With r2SCAN, we obtain for Cl_O–C_Al in alpha-alumina (charge +2, C1 symmetry, local vibrational mode: the highest of 3, mainly a stretch of O-C) (remark: its lab check passed, but had no case like this) a vibrational frequency in the harmonic approximation of 1466 cm⁻¹, a harmonic frequency with ¹³C substituted for ¹²C at the defect C atom of 1423 cm⁻¹ and a harmonic wavenumber after ¹⁶O → ¹⁸O isotopic substitution of one oxygen atom 1.29 Å from the defect's carbon of 1452 cm⁻¹.
With PBEsol, we obtain for the band of the Si-N stretch of NH2 bonded to Si (mixed with the motion of the slab's own bonds; one mode per cell) at the reacting site after the step N-MoF5* + NH3 → N-MoF4(NH2)* + HF (earlier: MoF6 binds at N-H and loses F as HF; one surface proton had also moved) on β-Si3N4(0001) with 6.0 NH2 and 6.0 NH per nm² (1.5 nm² cell) (remark: such values missed their lab check in r2SCAN+rVV10; the product may have lower forms; less sure, as it couples to atoms that were held) a vibrational frequency in the harmonic approximation of 836 cm⁻¹.
With rev-vdW-DF2, we obtain for the band of the bend of OH bonded to Hf (one mode per cell) at the reacting site before the step O-H* + HfCl4 → O-HfCl3* + HCl on hydroxylated monoclinic HfO2(-111), with 2.3 terminal OH and 2.3 bridging OH per nm² (1.3 nm² cell) (remark: such values missed their lab check in r2SCAN+rVV10) a vibrational frequency in the harmonic approximation of 680 cm⁻¹.
Calculations on the band of the umbrella of CH3 bonded to N (3 modes per cell) at the reacting site after the step Si-H* + Hf(NEtMe)4 → Si-Hf(NEtMe)3* + HNEtMe on H/Si(100)-(2×1) at 1 ML coverage (one H on each dimerized Si) (simulation cell of 1.2 nm²) with r²SCAN+rVV10 (remark: the product may have lower forms) yield a harmonic freq. (intensity-weighted avg.) of 1436 cm⁻¹.
Calculations on N on Te's site next to interstitial H in ZnTe (F-43m) (charge 0, C3v symmetry, local vibrational mode: the 2nd highest of 5, a bend or wag of H across its bond to N, 2-fold degenerate) with HSE06 at r²SCAN's lattice yield a harmonic wavenumber for a supercell of 64 lattice sites with single-k-point sampling of 878 cm⁻¹.
Calculations on gaseous TaFCl2 (name: dichlorofluorotantalum) with ωB97X-D3(BJ) (remark: a ground state's spin is unsure) yield a harmonic normal-mode frequency no. 1 of 6 counted from the lowest of 89 cm⁻¹, a harmonic normal-mode frequency no. 2 of 6 counted from the lowest of 108 cm⁻¹, a harmonic normal-mode frequency no. 3 of 6 counted from the lowest of 123 cm⁻¹, a harmonic normal-mode frequency no. 4 of 6 counted from the lowest of 394 cm⁻¹, a harmonic normal-mode frequency no. 5 of 6 counted from the lowest of 419 cm⁻¹ and a harmonic normal-mode frequency no. 6 of 6 counted from the lowest of 708 cm⁻¹.
With ωB97X-D3(BJ), we obtain for gaseous IrO2F (name: fluorodioxoiridium) a harmonic normal-mode frequency no. 1 of 6 counted from the lowest of 180 cm⁻¹, a harmonic normal-mode frequency no. 2 of 6 counted from the lowest of 189 cm⁻¹, a harmonic normal-mode frequency no. 3 of 6 counted from the lowest of 245 cm⁻¹, a harmonic normal-mode frequency no. 4 of 6 counted from the lowest of 660 cm⁻¹, a harmonic normal-mode frequency no. 5 of 6 counted from the lowest of 1010 cm⁻¹ and a harmonic normal-mode frequency no. 6 of 6 counted from the lowest of 1019 cm⁻¹.
Calculations on gaseous SeI2⁺ (doublet, cation of: selenium diiodide) with ωB97X-D3(BJ) yield a harmonic normal-mode frequency no. 1 of 3 counted from the lowest of 87 cm⁻¹, a harmonic normal-mode frequency no. 2 of 3 counted from the lowest of 289 cm⁻¹ and a harmonic normal-mode frequency no. 3 of 3 counted from the lowest of 300 cm⁻¹.
With ωB97X-D3(BJ), we obtain for gaseous CaCl2⁻ (doublet, anion of: calcium dichloride) a harmonic normal-mode frequency no. 1 of 3 counted from the lowest of 77 cm⁻¹, a harmonic normal-mode frequency no. 2 of 3 counted from the lowest of 286 cm⁻¹ and a harmonic normal-mode frequency no. 3 of 3 counted from the lowest of 341 cm⁻¹.
With rev-vdW-DF2, we obtain for the band of the Si-O stretch of O bonded to Si and two Zr (mixed with the skeletal bend at Si bonded to three C and O; one mode per cell) at the reacting site after the step O-H* + SiMe3(NMe2) → O-SiMe3* + HNMe2 on hydroxylated (-111)-oriented monoclinic ZrO2 surface with 4.5 × 10¹⁴ bridging OH/cm² (simulation cell of 1.3 nm²) (remark: such values missed their lab check in r2SCAN+rVV10; the product may have lower forms) a vibrational frequency in the harmonic approximation of 867 cm⁻¹.
With rev-vdW-DF2, we obtain for the band of the in-plane vibration of H bonded to three Ru (the higher in wavenumber of 2 such; one mode per cell) at the reacting site before the step Et* + H* → C2H6 (earlier: C2H6 dissociates at a bond to H) on bare Ru(0001) surface (simulation cell of 1.0 nm²) (remark: such values missed their lab check in r2SCAN+rVV10) a vibrational frequency in the harmonic approximation of 873 cm⁻¹.
With PBEsol at r²SCAN's lattice, we obtain for a vacancy of O next to interstitial H in HfZrO4 (Pc) (polar orthorhombic phase, Hf and Zr in alternate (001) planes, charge -3, at a 3-fold site of O, C1 symmetry, local vibrational mode: the 2nd highest of 3) a harmonic wavenumber for a supercell of 96 lattice sites with single-k-point sampling of 1128 cm⁻¹.
With rev-vdW-DF2, we obtain for the band of the symmetric C-H stretch of CH3 bonded to N (3 modes per cell) at the reacting site after the step O-H* + Hf(NEtMe)4 → O-Hf(NEtMe)3* + HNEtMe on a-SiO2 (4.1 OH/nm²) (simulation cell of 1.5 nm²) (remark: such values missed their lab check in r2SCAN+rVV10; one small patch, and a learned potential made the glass; the product may have lower forms) a harmonic freq. (intensity-weighted avg.) of 2871 cm⁻¹.
Calculations on gaseous La(OH)⁻ (doublet, anion of: hydroxolanthanum) with ωB97X-D3(BJ) yield a harmonic normal-mode frequency no. 1 of 4 counted from the lowest of 230 cm⁻¹, a harmonic normal-mode frequency no. 2 of 4 counted from the lowest of 236 cm⁻¹, a harmonic normal-mode frequency no. 3 of 4 counted from the lowest of 512 cm⁻¹ and a harmonic normal-mode frequency no. 4 of 4 counted from the lowest of 3989 cm⁻¹.
With ωB97X-D3(BJ), we obtain for gaseous IrCl2⁺ (quintet, cation of: iridium dichloride) a harmonic normal-mode frequency no. 1 of 4 counted from the lowest of 26 cm⁻¹, a harmonic normal-mode frequency no. 2 of 4 counted from the lowest of 27 cm⁻¹, a harmonic normal-mode frequency no. 3 of 4 counted from the lowest of 457 cm⁻¹ and a harmonic normal-mode frequency no. 4 of 4 counted from the lowest of 486 cm⁻¹.
Calculations on the point defect H_i in zincblende cadmium telluride (charge +1, C3v symmetry, local vibrational mode: the highest of 2, mainly a stretch of Te-H) with HSE06 at r²SCAN's lattice yield a harmonic wavenumber for a supercell of 64 lattice sites with single-k-point sampling of 2074 cm⁻¹.
With HSE06 at r²SCAN's lattice, we obtain for O_i–Ti_Si in 4H-silicon carbide (4H polytype, charge 0, Cs symmetry, local vibrational mode: the 2nd highest of 2, in a phonon gap) (remark: its lab check passed, but had no case like this; the structure may be metastable in r2SCAN) a vibrational frequency in the harmonic approximation of 690 cm⁻¹.
With rev-vdW-DF2, we obtain for the band of the bend of OH bonded to three In (the higher in wavenumber of 2 such; one mode per cell) at the reacting site after the step O-H* + HfCl4 → O-HfCl3* + HCl on (111)-oriented bixbyite In2O3 with a hydroxylated surface (bridging OH: 3.4 nm⁻²) (simulation cell of 1.8 nm²) (remark: such values missed their lab check in r2SCAN+rVV10; noisy force constants; the product may have lower forms) a vibrational frequency in the harmonic approximation of 818 cm⁻¹.
Calculations on the point defect N_i in BN (boron nitride) (F-43m) (charge -1, D2d symmetry, local vibrational mode: the 2nd highest of 2, degenerate) with r2SCAN yield a vibrational frequency in the harmonic approximation of 1520 cm⁻¹ and a harmonic wavenumber after ¹⁴N → ¹⁵N isotopic substitution at the defect N atom of 1494 cm⁻¹.
Calculations on P on S's site next to interstitial H in 2H-MoS2 (P63/mmc) (2H polytype, at the measured lattice, charge 0, C3v symmetry, local vibrational mode: the highest of 2, mainly a stretch of P-H) with HSE06 yield a vibrational frequency in the harmonic approximation of 2499 cm⁻¹.
With ωB97X-D3(BJ), we obtain for gaseous AlCl2⁺ (singlet, cation of: aluminium dichloride) a harmonic normal-mode frequency no. 1 of 4 counted from the lowest of 139 cm⁻¹, a harmonic normal-mode frequency no. 2 of 4 counted from the lowest of 140 cm⁻¹, a harmonic normal-mode frequency no. 3 of 4 counted from the lowest of 438 cm⁻¹ and a harmonic normal-mode frequency no. 4 of 4 counted from the lowest of 822 cm⁻¹.
With HSE06, we obtain for H_i–B_Ge in diamond-cubic germanium (at the measured lattice, charge 0, C3v symmetry, local vibrational mode: the highest of 4, mainly a stretch of B-H) (remark: rough, as the stretch pulls hard on its neighbours) a harmonic wavenumber for a supercell of 64 lattice sites with single-k-point sampling of 1964 cm⁻¹.
Calculations on O_i–Al_Ga in InGaZnO4 (IGZO) (P2/m) (Ga and Zn ordered in rows, charge 0, Cs symmetry, local vibrational mode: the highest of 2, mainly a stretch of O-O) with RPBE at r²SCAN's lattice (remark: its lab check passed, but had no case like this) yield a vibrational frequency in the harmonic approximation of 954 cm⁻¹.
Calculations on gaseous V(O)H⁺ (doublet, cation of: hydridooxovanadium) with ωB97X-D3(BJ) yield a harmonic normal-mode frequency no. 1 of 3 counted from the lowest of 648 cm⁻¹, a harmonic normal-mode frequency no. 2 of 3 counted from the lowest of 1234 cm⁻¹ and a harmonic normal-mode frequency no. 3 of 3 counted from the lowest of 1977 cm⁻¹.
With RPBE at r²SCAN's lattice, we obtain for the point defect H_i in zincblende gallium arsenide (charge -1, C3v symmetry, local vibrational mode: the highest of 2, mainly a stretch of Ga-H) a harmonic wavenumber for a supercell of 64 lattice sites with single-k-point sampling of 1405 cm⁻¹.
With RPBE at r²SCAN's lattice, we obtain for V_Sc–N_O in cubic scandium oxide (Ia-3) (charge +2, C1 symmetry, local vibrational mode: the highest of 3) (remark: its lab check passed, but had no case like this) a vibrational frequency in the harmonic approximation of 1283 cm⁻¹.
With PBEsol at r²SCAN's lattice, we obtain for F_N–B_Ga in wurtzite gallium nitride (charge +2, Cs symmetry, local vibrational mode: the 3rd highest of 9, mostly of atoms other than the defect's B and F) a vibrational frequency in the harmonic approximation of 793 cm⁻¹.
With RPBE at r²SCAN's lattice, we obtain for the point defect H_i in wurtzite aluminum nitride (charge +1, C3v symmetry, local vibrational mode: the only one, mainly a stretch of N-H) a vibrational frequency in the harmonic approximation of 3514 cm⁻¹.
With ωB97X-D3(BJ), we obtain for gaseous OBr2⁺ (doublet, cation of: oxygen dibromide) a harmonic normal-mode frequency no. 1 of 3 counted from the lowest of 204 cm⁻¹, a harmonic normal-mode frequency no. 2 of 3 counted from the lowest of 602 cm⁻¹ and a harmonic normal-mode frequency no. 3 of 3 counted from the lowest of 607 cm⁻¹.
With ωB97X-D3(BJ), we obtain for gaseous BiF2⁺ (singlet, cation of: bismuth difluoride) a harmonic normal-mode frequency no. 1 of 3 counted from the lowest of 196 cm⁻¹, a harmonic normal-mode frequency no. 2 of 3 counted from the lowest of 671 cm⁻¹ and a harmonic normal-mode frequency no. 3 of 3 counted from the lowest of 687 cm⁻¹.
Calculations on the point defect C_i in zincblende Si0.5Ge0.5 (an ordered alloy, charge -1, Cs symmetry, local vibrational mode: the 3rd highest of 3, mostly of atoms other than the defect's C) with r2SCAN yield a vibrational frequency in the harmonic approximation of 491 cm⁻¹, a harmonic wavenumber for a supercell of 64 lattice sites with single-k-point sampling of 492 cm⁻¹ and a harmonic frequency with ¹³C substituted for ¹²C at the defect C atom of 490 cm⁻¹.
With ωB97X-D3(BJ), we obtain for gaseous HO2 (name: hydroperoxyl radical) a harmonic normal-mode frequency no. 1 of 3 counted from the lowest of 1239 cm⁻¹, a harmonic normal-mode frequency no. 2 of 3 counted from the lowest of 1459 cm⁻¹ and a harmonic normal-mode frequency no. 3 of 3 counted from the lowest of 3655 cm⁻¹.